First-principles data

According to r2SCAN+rVV10, a neutral O atom on N's site in H-covered GaN(0001)-2×2 with N adatoms (1.05 nm² cell) (remark: the polar slab has an unscreened field) has an average bond distance ⟨r⟩ to the surrounding host atoms for O in the second atomic plane of 2.00 Å, a mean length of the O atom's bonds to the host (in the fourth atomic layer) of 2.01 Å and an average O–host bond length for O in the sixth atomic layer of 2.02 Å.